{"compound": "CCCCC(ads) → CCC(ads) + C2(ads) on mixed-terminated (Ni/Si) NiSi(111)", "method": "optB88-vdW//rev-vdW-DF2", "remark": "the same calculation in rev-vdW-DF2 missed its lab check; the surface itself rearranges", "activation energy from the adsorbed reactant [eV]": 1.32}
{"compound": "SiHOC(CH3)(CHC(CH3)(O))(a) → SiOC(CH3)(CHC(CH3)(O))(a) + H(a) on molybdenum(321)", "method": "optB88-vdW//rev-vdW-DF2", "remark": "the same calculation in rev-vdW-DF2 missed its lab check", "activation energy from the adsorbed reactant [eV]": 0.05}
{"compound": "*N(CH3)2 → *CH3NCH2 + *H on NiSi2(111) (Si-terminated)", "method": "RPBE//rev-vdW-DF2", "activation energy from the adsorbed reactant [eV]": 1.03}
{"compound": "reaction Ti(N(CH3)2)3(NH3)(Cp)* → Ti(N(CH3)2)2(NH3)(Cp)* + N(CH3)2* on N/Ti-terminated TiN(100)", "method": "optB88-vdW//rev-vdW-DF2", "remark": "the same calculation in rev-vdW-DF2 missed its lab check; only an estimate, as no saddle converged", "activation energy from the adsorbed reactant [eV]": 1.36}
{"compound": "the reaction SiBr2I2* → SiBrI2* + Br* on Si-terminated NbSi2(10-12)", "method": "r²SCAN+rVV10//rev-vdW-DF2", "remark": "the same calculation in rev-vdW-DF2 missed its lab check; further bonds break past the saddle", "activation energy from the adsorbed reactant [eV]": 0.21, "saddle-point energy with respect to the gaseous reactant [eV]": -0.53}
{"compound": "the reaction cyclo[C(CCH)CCHCHCH]* → cyclo[C(C)CCHCHCH]* + CH* on Al/Ni-terminated NiAl(110)", "method": "r²SCAN+rVV10//rev-vdW-DF2", "remark": "the same calculation in rev-vdW-DF2 missed its lab check", "activation energy from the adsorbed reactant [eV]": 1.59}
{"compound": "the reaction HCOOH* → HCOO* + H* on Ru(0001)", "method": "optB88-vdW//rev-vdW-DF2", "remark": "the same calculation in rev-vdW-DF2 missed its lab check", "activation energy from the adsorbed reactant [eV]": 0.33, "saddle-point energy with respect to the gaseous reactant [eV]": -0.54}
{"compound": "the reaction CH3C(CH)CH3* → CH3C(C)CH3* + H* on Al/Co-terminated CoAl(110)", "method": "rev-vdW-DF2", "remark": "this method missed its lab check", "activation energy from the adsorbed reactant [eV]": 0.06}